First-principles data

Si(111) with a monolayer of hydrogen (one H bound to each top Si), reaction Si-H* + Si2Cl6 → Si-Si(SiCl3)Cl2* + HCl (ligand exchange on a hydrogen-ended surface; SiCl3 = trichlorosilyl), calculated in a cell of 1.15 square nanometers; r²SCAN+rVV10; μ_z(TS) − μ_z(initial surface) per cell with z pointing out of the surface -0.36 e Å; q_Hirshfeld(reacting H) at the TS -0.03 e; q_Hirshfeld(reacting Cl) at the TS -0.13 e; net change over the step in the simulation cell's out-of-plane dipole (positive outwards, initial surface to final surface, any gas-phase product removed) -0.26 e Å